Calculated properties

Ti4PdPt3Ge4 (P-43m), neutral point defect V_Pt, pure-element reservoirs, 24-atom supercell
functional: DFT (LDA)
remark: doubtful: it includes the strain energy of another functional's geometry
formation energy: 3.74 eV

alpha-GeTe (R3m), neutral Ge vacancy, under -1.5% of biaxial strain in the (0001) plane, 32-atom cell, Ge-rich
functional: PET-OMAD-S (machine-learned potential)
formation energy: 0.40 eV

RuAl2 (I4/mmm), neutral point defect V_Al, 27-atom host supercell, Al-rich regime
functional: DFT-PBEsol
formation energy: 2.82 eV

rock-salt ScN (Fm-3m), neutral F interstitial, 32-atom cell, Sc-rich
functional: DFT-PBEsol
remark: doubtful: it includes the strain energy of another functional's geometry
formation energy: 0.63 eV

ReSTe (I-4m2), neutral point defect Re_i, pure-element reservoirs, 24-atom supercell
functional: r²SCAN+rVV10
remark: doubtful: it includes the strain energy of another functional's geometry
formation energy: 4.74 eV

Cd2STe (R3m), neutral Cd vacancy (next to 1 S and 3 Te), 28-atom cell, from the pure elements
functional: DFT-r2SCAN
remark: doubtful: it includes the strain energy of another functional's geometry
formation energy: 2.04 eV

IrO2 (P42/mnm), neutral O vacancy, 24-atom cell, Ir-rich
functional: DFT (LDA)
remark: doubtful: it includes the strain energy of another functional's geometry
formation energy: 2.39 eV

R8 Si (R-3), neutral Si vacancy (site 2 of 2), under -1% of biaxial strain in the (0001) plane, 32-atom cell, from the pure elements
functional: DFT-PBE
remark: doubtful: it includes the strain energy of another functional's geometry
formation energy: 2.13 eV

CsGaS2-mC16, neutral point defect Cs_i, pure-element reservoirs, 32-atom supercell
functional: PBE+D3
remark: doubtful: it includes the strain energy of another functional's geometry
formation energy: 0.92 eV

NaAg2SbS4 (I-42m), neutral point defect V_Na, pure-element reservoirs, 32-atom supercell
functional: DFT-PBE
remark: doubtful
formation energy: 2.93 eV

titanium disulphide, neutral point defect V_S in a sheet, 48-atom host supercell, Ti-rich regime
functional: MACE-MPA-0+D3(BJ) (machine-learned potential)
formation energy: -0.39 eV

CuGaSSe (Cc), neutral point defect S_Se, 32-atom supercell at +0.75% (001) epitaxial strain ({001} in tetragonal indexing), pure-element chemical potentials
functional: SevenNet-l3i5 (machine-learned potential)
formation energy: -0.14 eV

ScIn3Al2N6 (Cm), neutral point defect In_Al (site 2 of 2), pure-element reservoirs, 36-atom supercell
functional: DFT-PBEsol
formation energy: 2.59 eV

Cu4TiP2As2 (P4/mmm), neutral point defect As_Ti, pure-element reservoirs, 36-atom supercell
functional: PET-MAD-S 1.6 (machine-learned potential)
formation energy: 4.07 eV

InAl2P2As (P3m1), neutral point defect V_P (next to 3 Al and 1 In), pure-element reservoirs, 24-atom supercell
functional: DFT-r2SCAN
remark: doubtful: it includes the strain energy of another functional's geometry
formation energy: 3.91 eV

BaSrF4 (R-3m), neutral Sr vacancy, 24-atom cell, from the pure elements
functional: SevenNet-l3i5+D3(BJ) (machine-learned potential)
formation energy: 13.40 eV

Zr2RuC (P6_3/mmc), neutral point defect Zr_i, pure-element reservoirs, 32-atom supercell
functional: MACE-MPA-0 (machine-learned potential)
remark: doubtful: the cell's symmetry or starting geometry may have kept it from a lower structure
formation energy: 2.52 eV

TaW3Si8 (C2/m), neutral point defect H_i, pure-element reservoirs, 36-atom supercell
functional: WC
remark: doubtful: it includes the strain energy of another functional's geometry
formation energy: 0.54 eV

marcasite ferrous disulfide (Pnnm), neutral point defect S_Fe, 24-atom host supercell, S-rich regime
functional: r²SCAN+rVV10
remark: doubtful: it includes the strain energy of another functional's geometry
formation energy: 4.30 eV

YSc2In2N5 (R3m), neutral N vacancy (next to 6 Sc), 30-atom cell, from the pure elements
functional: DFT-PBEsol
remark: doubtful: it includes the strain energy of another functional's geometry
formation energy: 3.52 eV

Ge3Si (P-6m2), neutral H interstitial, 32-atom cell, Si-rich
functional: DFT-PBEsol
formation energy: 1.36 eV

InAl3O6 (R3), neutral In-on-Al antisite (site 2 of 3), 40-atom cell, from the pure elements
functional: PBE+rVV10L
remark: doubtful: it includes the strain energy of another functional's geometry
formation energy: 4.48 eV

ordered Sn0.25Si0.75 (R3m), neutral point defect V_Si (next to 3 Si and 1 Sn), 28-atom host supercell, Si-rich regime
functional: MACE-MPA-0 (machine-learned potential)
formation energy: 1.38 eV

magnesium germanium nitride (R-3m), neutral point defect V_N, pure-element reservoirs, 28-atom supercell
functional: rSCAN
remark: doubtful: it includes the strain energy of another functional's geometry
formation energy: 4.04 eV

GaAlNP (R3m), neutral point defect V_P, pure-element reservoirs, 28-atom supercell
functional: DFT (LDA)
remark: doubtful: it includes the strain energy of another functional's geometry
formation energy: 2.17 eV

Nb4CoP (P4/mcc), neutral point defect V_P, pure-element reservoirs, 24-atom supercell
functional: DFT-PBE
formation energy: 3.08 eV

Ta2NbN3 (P-6), neutral point defect Ta_Nb, pure-element reservoirs, 36-atom supercell
functional: revPBE
remark: doubtful: it includes the strain energy of another functional's geometry
formation energy: -0.02 eV

Cu3In2AlO6 (P-3m1), neutral point defect Cu_Al, pure-element reservoirs, 48-atom supercell
functional: DFT-PBEsol
formation energy: 5.62 eV

PbSiGe2 (P3m1), neutral Ge vacancy (next to 1 Pb and 3 Si), 32-atom cell, from the pure elements
functional: PET-OMat-S (machine-learned potential)
formation energy: 0.56 eV

ordered Cd0.5Hg0.5Te (Cm), neutral point defect V_Cd (site 1 of 3), pure-element reservoirs, 36-atom supercell
functional: DFT-PBE
remark: doubtful: it includes the strain energy of another functional's geometry
formation energy: 1.43 eV

Pd2BiSb (P-6m2), neutral Sb vacancy, 32-atom cell, from the pure elements
functional: PET-OMat-S (machine-learned potential)
formation energy: 1.53 eV

ordered Mg0.75Cd0.25F2 (P2/m), neutral point defect V_F (site 4 of 4), pure-element reservoirs, 24-atom supercell
functional: DFT-PBEsol
formation energy: 6.28 eV